Q: What does transition-state theory on rev-vdW-DF2//r2SCAN+rVV10 give for the reaction O-H* + Hf(MeCp)2Me(OMe) → O-Hf(MeCp)2(OMe)* + CH4 (Hf(MeCp)2Me(OMe) = methoxo(methyl)bis(methylcyclopentadienyl)hafnium) at a full inhibitor layer of acetic acid (bound by AcOH + OH* → C2H3O2* + H2O; 3.4 per nm²) on non-crystalline SiO2 with 4.1 surface OH groups per square nanometer (cell footprint 1.45 nm², gas pressure set to 10 Pa) (remark: not checked against measurements; a spectator ligand has slipped on or left its metal; one patch of a glass that a learned potential made; the slab has a lower form; with estimated vibrations)?
A: The log10 of the reverse rate constant in s⁻¹ (250 °C) is -3.8.

Q: What does rev-vdW-DF2 give for SiCl2I2* → SiCl2I* + I* on Ni/Si-terminated NiSi(111)?
A: The Si-I distance in the transition state (breaking bond) is 2.59 Å, the magnitude of the transition state's imaginary frequency (rigid slab) is 32 cm-1, the net Bader charge on the adsorbate in the transition state is -0.16 e and the zero-point correction to the forward barrier is -0.02 eV.

Q: What does r²SCAN give for the tetragonal polymorph of Hf0.5Zr0.5O2 (P42/nmc) with silicon replacing 6.25% of the host cations (coherent with the (111) plane of the polar phase at +2% biaxial strain, in its own most stable orientation, one SQS supercell (Hf15Zr15Si2O64)) (remark: not checked against measurements; the tetragonal cell is distorted, and is tetragonal only on average)?
A: The computed band gap (counting any defect levels) is 4.62 eV.

Task: estimate the LDA on r2SCAN+rVV10 geometries result for a short-circuited Pt(001)/PbTiO3(001)/Pt(001) capacitor with a tetragonal P4mm film (17 cation planes thick, ending in PbO, fcc Pt strained to fit the film, abrupt single-domain model, with Ca in place of all the outermost cations at its top interface, at the bottom electrode) (remark: the same calculation in r2SCAN+rVV10 missed its lab check; carriers spilled into the film in r2SCAN+rVV10, so barriers and fields reflect a pinned band edge, not the interface; includes any change in the interface's bonding).
Answer: change in the electron barrier on polarization switching (pointing away from the electrode minus toward it) 0.08 eV

Q: What does r2SCAN with semicore states give for a Zn atom (bonded to 4 O at 1.88 to 2.02 Å) in a-InZnO (In:Zn = 1:3) (pristine structure from quench run 1) (remark: such values missed their lab check; a learned potential made the glass)?
A: The quadrupole coupling C_Q of ⁶⁷Zn is -16.2 MHz.

Q: What does RPBE//r2SCAN+rVV10 give for the reaction Ga* + F* + H2O(g) → Ga(OH)* + HF(g) at a top Ga atom (originally bonded to 3 F and 2 O) on F-terminated β-Ga2O3(010) (11.6 F/nm²) (1.37 nm² surface cell) (remark: not checked against measurements; the surface is metastable, as it has a lower form)?
A: The reaction energy of the ligand's uptake is -0.03 eV.

Q: What does r2SCAN + T-matrix and Boltzmann transport give for a Ni-for-In substitution in bixbyite In2O3 (In site with S6 symmetry, charge state +1, free-carrier scattering neglected, defect concentration 1 × 10²⁰ cm⁻³, at 300 K, within the RTA) (remark: this method missed its lab check on dopants that give free carriers; the defect's scattering is probably a little low; the change in the bonds probably reaches beyond the atoms calculated)?
A: The phonon frequency (below which 50% of the heat is carried) is 1.5 THz and the phonon mean free path (below which 50% of the heat is carried) is 130 nm.

Task: estimate the ωB97X-D3(BJ) result for gaseous SiHFCl2⁺ (doublet, cation of: dichlorofluorosilane).
Answer: Hirshfeld spin population on the F atom 0.00 and Hirshfeld spin population on each Cl atom 0.49

Q: What does GGA-PBEsol give for Si randomly substituted for Ta in NTa [Fm-3m] (defect-to-lattice-site ratio 2.9:100, corresponding to 6% of the tantalum positions) (remark: the perfect host distorts too)?
A: The density of states at the Fermi level is 0.30 states/(eV atom).

Q: What does rev-vdW-DF2 give for F adatom defect on a suspended 1T-PtS2 monolayer (remark: not checked against measurements)?
A: The binding energy of the free neutral atom to the sheet (positive if bound) is 2.12 eV.

Q: What does GGA-PBEsol give for TiO2:La (rutile, 2 La_Ti + 1 V_O in 8 f.u.) (lowest-energy ordering identified, epitaxial (110) film strained biaxially by 0%, P1, parent rutile axes with a ≤ b, single-domain state at T = 0 K, strain held fixed) (remark: the same calculation in r2SCAN+rVV10 missed its lab check; the rutile cell is partly reconstructed; for one orientation of the dopants; undoped rutile TiO2 comes out much too soft)?
A: The permittivity between fields of ±1 MV/cm (normal to the film) is 13.9, the polarization induced by 1 MV/cm (normal to the film) is 1.14 μC/cm² and the energy density stored at 1 MV/cm (normal to the film) is 0.57 J/cm³.

Task: estimate the r²SCAN result for an O atom (bonded to 3 Ga; 2.96 Å from the defect) at an O vacancy (charge 0; the missing O was bonded to 3 Ga; nearest metals Ga at 1.4 Å, Ga at 1.6 Å, Ga at 2.1 Å, Ga at 2.8 Å and Ga at 3.4 Å) in amorphous phase of In-Ga-Zn-O with 1:4:1 cation stoichiometry (remark: not checked against measurements; a learned potential made the glass; with the core hole its sign may differ).
Answer: initial-state O 1s binding-energy shift (relative to its element's mean in the defect-free film) 0.22 eV and initial-state O 1s binding-energy shift (relative to the same atom without the defect) 0.00 eV

Q: What does transition-state theory on rev-vdW-DF2//r2SCAN+rVV10 give for the reaction C4H9S* + H2O → BuSH + OH* at a full inhibitor layer of butanethiol (bound by BuSH → C4H9S* + ½ H2; 6.1 per nm²) on bare (111) face of copper (cell footprint 1.48 nm², gas pressure set to 10 Pa) (remark: r2SCAN+rVV10 missed its lab check on layers' densities and losses; a higher saddle may lie on the way)?
A: The log10 of the reverse rate constant in s⁻¹ (250 °C) is 12.8 and the log10 of the reaction probability per collision (250 °C) is -13.1.

Q: What does DD-PBE0 give for interstitial H in amorphous InGaZnO4 of low density (5.53 g/cm³) (168-atom sample no. 6, Fermi level at the conduction band minimum, against ½H2) (remark: a learned potential made the glass; the activation energy is too high, to judge by measurements)?
A: The lowest formation energy plus long-range migration barrier (charge +1) is 0.97 eV.

Task: estimate the r²SCAN result for 4H-SiC (space group P6₃mc) in which Sb replaces 2.08% of the C atoms (1.0×10²¹ cm⁻³) (dopants: neutral and periodic, site: hexagonal, neighbors: 4 Si, lattice: undoped r2SCAN, site symmetry: 3m, SOC: off) (remark: not checked against measurements; another form is close in energy, and other methods may prefer it).
Answer: number of free electrons per dopant 1

Task: estimate the PBEsol on r2SCAN+rVV10 geometries result for a shorted capacitor of polar (Pca21) Hf0.5Zr0.5O2 (111) between Ru(0001) electrodes (6 cation planes thick, ordered alloy, hcp Ru strained to fit the film, abrupt single-domain model, polarization counted from cubic fluorite, with 1/2 O removed for each outermost cation at its top interface, polarized away from the top interface) (remark: not checked against measurements; includes any change in the interface's reconstruction).
Answer: energy change from the stoichiometric interface (relative to O2 at 0 K, uncorrected) 3.71 eV per O removed

Q: What does r2SCAN with HSE06 band edges give for a Si-for-C substitution in B4C [Cm] (Wyckoff site 2a, coordination number 6 with B ligands, mean distance 1.74 Å, optimal growth conditions for this dopant, elemental-referenced chemical potentials -0.11 eV (Si) and -0.55 eV (C)) (remark: not checked against measurements)?
A: The formation energy with Fermi level at valence band top (charge 0) is 0.96 eV, the formation energy with Fermi level at valence band top (charge -1) is 4.81 eV, the formation energy with Fermi level at valence band top (charge -2) is 8.71 eV and the formation energy with Fermi level in mid gap is 0.96 eV.

Q: What does r2SCAN-D4//ωB97X-D3(BJ) give for the dissociation of an isolated RuClBr2 molecule into RuClBr and Br⁻ upon capture of a free electron (remark: not checked against measurements)?
A: The thermochemical threshold energy at 0 K is -0.96 eV.

Task: estimate the a collision-limit estimate on PBE0-D3(BJ) result for the gas-phase reaction InF3(NCMe) → InF3 + MeCN (NCMe: acetonitrile) (remark: not checked against measurements).
Answer: log10 of an upper bound on the high-pressure rate constant in s⁻¹ (200 °C) 5.1, log10 of an upper bound on the high-pressure rate constant in s⁻¹ (300 °C) 7.2 and log10 of an upper bound on the high-pressure rate constant in s⁻¹ (400 °C) 8.6

Task: estimate the r2SCAN+rVV10 result for one Mg atom on substrate-free graphene with a V6 hole (one C6 ring removed) and one F attached to each of its 6 rim atoms (in its adsorbed configuration) (remark: this method missed its lab check).
Answer: distance from the sheet's mid-plane 1.89 Å

Task: estimate the scalar-relativistic Hartree-Fock result for the isolated neutral O–Kr diatomic system (state: lowest found, energy reference: free atoms) (remark: not checked against measurements).
Answer: interaction energy (2.8 Å apart) 0.149 eV

Q: What does r2SCAN+rVV10 give for a stack of MoSe2, MoSe2 and WSe2 (bottom to top) in AbA BcB CaC stacking (sites lettered from the bottom, anions in capitals, strained to a common lattice) (remark: not checked against measurements)?
A: The valence band maximum relative to the vacuum above (at Γ) is -5.249 eV, the share of the valence band maximum on layer 1 from the bottom is 9 %, the share of the valence band maximum on layer 2 from the bottom is 50 %, the share of the valence band maximum on layer 3 from the bottom is 40 %, the conduction band minimum relative to the vacuum above (at K) is -4.062 eV and the share of the conduction band minimum on layer 1 from the bottom is 100 %.

Q: What does DD-PBE0 on r2SCAN geometries give for an extra Ca atom in amorphous AlN (charge +2, Fermi level at mid-gap, mean over cells' lowest sites) (remark: not checked against measurements; a learned potential made the glass)?
A: The solution energy (against a free Ca atom) is -2.29 eV.

Task: estimate the DD-PBE0 on HSE06 geometries result for a vacancy of Si next to a vacancy of Si in diamond cubic Si [Fd-3m] (charge -1, spin 1/2, about Cs symmetry, nucleus: Si with 3 Si at 2.36 to 2.40 Å, 3.58 Å from the atom with the most spin, mean of 2 alike) (remark: the ground state is unsure; may not be the lowest state of this charge; may be spin-contaminated; not the lowest state that a search found).
Answer: net spin on the atom (in its Voronoi cell) 0.199 electrons

Task: estimate the r²SCAN result for Gd on a lattice site in cubic diamond (C) (defect charge of -1).
Answer: displacement of Gd from the lattice site 0.00 Å

Task: estimate the HSE06 on r2SCAN geometries result for a Zn atom (bonded to 4 O; to 5 O without the defect; 2.53 Å from the defect) at an O vacancy (charge +2; the missing O was bonded to 1 In, 1 Ga and 2 Zn; nearest metals Zn at 1.8 Å, In at 2.3 Å, Zn at 2.5 Å, Zn at 3.0 Å and Ga at 3.1 Å) in amorphous phase of In-Ga-Zn-O with 1:1:2 cation stoichiometry (remark: such values missed their lab check; a learned potential made the glass; includes a lasting rearrangement of the glass).
Answer: quadrupole coupling C_Q of ⁶⁷Zn 35.5 MHz

Task: estimate the PBEsol (partly with r2SCAN force constants) + T-matrix and Boltzmann transport result for an As-for-Zn substitution in wurtzite OZn [P63mc] (1E20 defects/cc, defect charge +1, free-carrier scattering off) (remark: the same calculation in r2SCAN missed its lab check on dopants that give free carriers; the defect's scattering is probably a little low; rough, as an atom is too loosely held to be harmonic; rough, as it relaxed to another structure than r2SCAN's; that move may be an artifact of one k-point).
Answer: lattice thermal conductivity at 300 K (perpendicular to c) 16.4 W/(m K) and lattice thermal conductivity at 300 K (along c) 20.2 W/(m K)

Q: What does r²SCAN give for an O atom (bonded to 2 In, 1 Ga and 1 Zn; 3.27 Å from the defect) at an O vacancy (charge +2; the missing O was bonded to 3 In and 1 Zn; nearest metals In at 2.1 Å, Zn at 2.1 Å, In at 2.3 Å, In at 2.7 Å and In at 3.3 Å) in amorphous phase of In-Ga-Zn-O with 2:1:2 cation stoichiometry (remark: such values missed their lab check; a learned potential made the glass; the sign means little, as η is near 1)?
A: The quadrupole coupling C_Q of ¹⁷O is -1.38 MHz and the field-gradient asymmetry η is 0.97.

Q: What does HSE give for a Cr-for-Si substitution in 4H-CSi [P63mc] (4H polytype, charge +1, spin 1/2, on the hexagonal site of Si, about C1 symmetry, nucleus: Si with 4 C at 1.87 to 1.91 Å, 3.1 Å from the atom with the most spin, the higher in isotropic coupling's size of 2 such) (remark: the isotropic part lacks core polarization)?
A: The principal ²⁹Si hyperfine value (smallest in size) is -14.8 MHz, the principal ²⁹Si hyperfine value (middle in size) is -15.4 MHz and the principal ²⁹Si hyperfine value (largest in size) is -21.1 MHz.

Task: estimate the scalar-relativistic LDA result for the isolated neutral C–S diatomic system (state: lowest found, energy reference: free atoms) (remark: not checked against measurements; the basis may hold a barely bound electron too tightly).
Answer: interaction energy (0.15 Å apart) 3806.9 eV

Task: estimate the GGA-PBEsol result for Zn solute at the (20-21)[1-210] symmetrical tilt grain boundary in hcp Ru (solute concentration at the boundary of 1 atom/0.72 nm²) (remark: only its sign in r2SCAN was checked against measurements).
Answer: Rice-Wang change in the work of separation per solute atom (negative if embrittling) (solute left where the cleavage finds it) -0.84 eV

Q: What does harmonic transition-state theory on r2SCAN+rVV10//rev-vdW-DF2 give for the cyclo[CH(SiI2)CHCHCHCH](ad) → C5H5(ad) + SiI2(ad) step on the Si termination of hexagonal MoSi2(10-11) (remark: the same calculation in rev-vdW-DF2 missed its lab check on barriers; the surface itself rearranges)?
A: The log10 of the forward rate constant in s⁻¹ (200 °C) is 3.5, the log10 of the forward rate constant in s⁻¹ (300 °C) is 5.3, the log10 of the forward rate constant in s⁻¹ (400 °C) is 6.6 and the log10 of the backward rate constant in s⁻¹ (300 °C, per site at unit coverages) is 4.4.